At the DFT-r2SCAN level, Vac(Se)× (site 6 of 7) in a sheet of V2Pt3S3Se7 (calculated in a cell of 30 atoms) shows a vertical height h between the lowest and highest atoms of 3.427 Å, a mean outward relaxation of the nearest neighbours around the defect of 0.001 Å and a max. displacement of host atoms of 0.660 Å.

According to DFT-r2SCAN, V(S)× in a sheet of MnS2 (calculated in a cell of 36 atoms) has a vertical height h between the lowest and highest atoms of 2.736 Å, a mean outward relaxation of the nearest neighbours around the defect of 0.187 Å and a max. displacement of host atoms of 0.199 Å.

At the DFT-HSE06 level, V(S)× (site 5 of 5) in a sheet of Pt3TeS5 (calculated in a cell of 27 atoms) shows a vertical height h between the lowest and highest atoms of 2.883 Å, a mean outward relaxation of the nearest neighbours around the defect of 0.001 Å and a max. displacement of host atoms of 0.036 Å.

According to DFT-PBEsol, Sc(Np) in a sheet of NpSeO5 (1 in every 4 substituted) has a vertical height h between the lowest and highest atoms of 3.385 Å, an average nearest-neighbor distance at the 2-coordinate dopant site of 2.058 Å and a relative change in area per atom of 16.98 %.

At the DFT-r2SCAN level, a neutral Ga vacancy in a sheet of RhGaSe3 (20-atom cell) shows a vertical height h between the lowest and highest atoms of 6.811 Å, a mean outward relaxation of the nearest neighbours around the defect of -0.097 Å and a max. displacement of host atoms of 0.514 Å.

At the DFT-r2SCAN level, Si(P) in a sheet of MgPSe3 (x_Si = 7.14%) shows a vertical height h between the lowest and highest atoms of 3.504 Å, an average nearest-neighbor distance at the 4-coordinate dopant site of 2.245 Å and a relative change in area per atom of -0.042 %.

According to DFT-r2SCAN, Ga(W) in a sheet of WSeTe (x_Ga = 12.5%) has a vertical height h between the lowest and highest atoms of 3.736 Å, an average nearest-neighbor distance at the 8-coordinate dopant site of 2.888 Å and a relative change in area per atom of 3.333 %.

At the DFT-PBEsol level, Li substituting for Ge (3-fold site) in a sheet of Ge2SeTe (25% Li) shows a vertical height h between the lowest and highest atoms of 3.091 Å, an average nearest-neighbor distance at the 3-coordinate dopant site of 2.798 Å and a relative change in area per atom of -7.582 %.

At the DFT-r2SCAN level, a neutral Se vacancy in a sheet of Nb2CSSe (35-atom cell) shows a vertical height h between the lowest and highest atoms of 5.775 Å, a mean outward relaxation of the nearest neighbours around the defect of 0.097 Å and a max. displacement of host atoms of 0.109 Å.

At the DFT-r2SCAN level, Sc(W) in a sheet of WSe2 (x_Sc = 25%) shows a vertical height h between the lowest and highest atoms of 3.346 Å, an average nearest-neighbor distance at the 6-coordinate dopant site of 2.635 Å and a relative change in area per atom of 6.848 %.

According to DFT-r2SCAN, V(Al)× (site 3 of 3) in a sheet of GaAl3N3Sb (calculated in a cell of 32 atoms) has a vertical height h between the lowest and highest atoms of 10.43 Å, a mean outward relaxation of the nearest neighbours around the defect of 0.200 Å and a max. displacement of host atoms of 0.609 Å.

According to r²SCAN+D3(BJ), a 2D form of ZrTeHI (R3m) (layer count 4) has a vertical height h between the lowest and highest atoms of 26.64 Å and a mean interlayer spacing ⟨d⟩ of 7.538 Å.

At the DFT-r2SCAN level, S(As)× in a sheet of MnAsS4 (calculated in a cell of 36 atoms) shows a vertical height h between the lowest and highest atoms of 2.716 Å, a mean outward relaxation of the nearest neighbours around the defect of -0.044 Å and a max. displacement of host atoms of 0.054 Å.

At the DFT-r2SCAN level, Ta(W)× (site 1 of 2) in a sheet of Ta2W2MoS10 (calculated in a cell of 30 atoms) shows a vertical height h between the lowest and highest atoms of 3.148 Å, a mean outward relaxation of the nearest neighbours around the defect of 0.030 Å and a max. displacement of host atoms of 0.078 Å.

According to DFT-PBEsol, V(Mn)× in a sheet of TaMnTe2 (calculated in a cell of 32 atoms) has a vertical height h between the lowest and highest atoms of 4.701 Å and a max. displacement of host atoms of 0.368 Å.

According to DFT-HSE06, Sr substituting for Ca in a sheet of CaHI (12.5% Sr) has a vertical height h between the lowest and highest atoms of 5.677 Å, an average nearest-neighbor distance at the 4-coordinate dopant site of 2.482 Å and a relative change in area per atom of 1.651 %.

At the DFT-r2SCAN level, a neutral Mn-on-Ca antisite in a sheet of Ca2MnI6 (36-atom cell) shows a vertical height h between the lowest and highest atoms of 3.437 Å, a mean outward relaxation of the nearest neighbours around the defect of -0.180 Å and a max. displacement of host atoms of 0.187 Å.

At the DFT-HSE06 level, V(Te)× (6-fold site) in a sheet of Te2Se (calculated in a cell of 48 atoms) (remark: doubtful: the cell may not be fully relaxed) shows a vertical height h between the lowest and highest atoms of 3.754 Å, a mean outward relaxation of the nearest neighbours around the defect of -0.394 Å and a max. displacement of host atoms of 2.679 Å.

At the DFT-r2SCAN level, N(S) in a sheet of TaS2 (x_N = 4.17%) shows a vertical height h between the lowest and highest atoms of 3.209 Å, an average nearest-neighbor distance at the 3-coordinate dopant site of 2.000 Å and a relative change in area per atom of 0.085 %.

At the HSE06+D3 level, a 2D form of HgHI (P1) (layer count 2) shows a vertical height h between the lowest and highest atoms of 20.56 Å and a mean interlayer spacing ⟨d⟩ of 11.49 Å.

At the DFT-PBEsol level, V(F)× (site 1 of 6) in a sheet of ZnBi2F12 (calculated in a cell of 30 atoms) shows a vertical height h between the lowest and highest atoms of 8.120 Å, a mean outward relaxation of the nearest neighbours around the defect of 0.719 Å and a max. displacement of host atoms of 1.446 Å.

According to DFT-r2SCAN, V(Co)× in a sheet of CoAlCl6 (calculated in a cell of 32 atoms) has a vertical height h between the lowest and highest atoms of 2.920 Å, a mean outward relaxation of the nearest neighbours around the defect of 0.189 Å and a max. displacement of host atoms of 0.217 Å.

At the DFT-HSE06 level, S substituting for Se (site 1 of 3) in a sheet of W2Se3Te (8.33% S) shows a vertical height h between the lowest and highest atoms of 3.743 Å, an average nearest-neighbor distance at the 3-coordinate dopant site of 2.385 Å and a relative change in area per atom of -0.241 %.

At the DFT-r2SCAN level, Sb(Se) (site 5 of 6) in a sheet of Pt2SSe3 (x_Sb = 8.33%) shows a vertical height h between the lowest and highest atoms of 2.958 Å, an average nearest-neighbor distance at the 3-coordinate dopant site of 2.649 Å and a relative change in area per atom of 0.605 %.

At the DFT-r2SCAN level, V(S)× (next to 3 Hf) in a sheet of Hf2TiS4Se2 (calculated in a cell of 27 atoms) shows a vertical height h between the lowest and highest atoms of 3.306 Å, a mean outward relaxation of the nearest neighbours around the defect of 0.341 Å and a max. displacement of host atoms of 0.378 Å.

According to r²SCAN+D3(BJ), a 2D form of AgHS (Aem2) (layer count 2) has a vertical height h between the lowest and highest atoms of 10.21 Å and a mean interlayer spacing ⟨d⟩ of 5.893 Å.

According to DFT-r2SCAN, S(P)× in a sheet of CaPS3 (calculated in a cell of 40 atoms) has a vertical height h between the lowest and highest atoms of 3.349 Å, a mean outward relaxation of the nearest neighbours around the defect of 0.088 Å and a max. displacement of host atoms of 0.170 Å.

According to DFT-r2SCAN, Cd(In) in a sheet of In2Si2P3Br3 (x_Cd = 16.7%) has a vertical height h between the lowest and highest atoms of 4.103 Å, an average nearest-neighbor distance at the 3-coordinate dopant site of 2.497 Å and a relative change in area per atom of -0.349 %.

According to DFT-r2SCAN, V(O)× (6-fold site) in a sheet of H2Cd2O3 (calculated in a cell of 28 atoms) has a vertical height h between the lowest and highest atoms of 6.845 Å, a mean outward relaxation of the nearest neighbours around the defect of -0.031 Å and a max. displacement of host atoms of 0.059 Å.

At the DFT-PBEsol level, a slab model of the (001) surface of CdHfF6 (roughly 8 Å in thickness, outermost F sites occupied by H) shows a vertical height h between the lowest and highest atoms of 8.355 Å and a nearest-neighbor distance between a substituted site and the rest of the film of 1.863 Å.

At the r²SCAN+D3(BJ) level, a 2D form of HfSeHBr (R3m) (layer count 3) shows a vertical height h between the lowest and highest atoms of 17.41 Å and a mean interlayer spacing ⟨d⟩ of 6.887 Å.

At the DFT-PBEsol level, a slab model of the (001) surface of LiCaAs (roughly 8 Å in thickness, outermost Ca sites occupied by Ba) (remark: doubtful) shows a vertical height h between the lowest and highest atoms of 7.592 Å.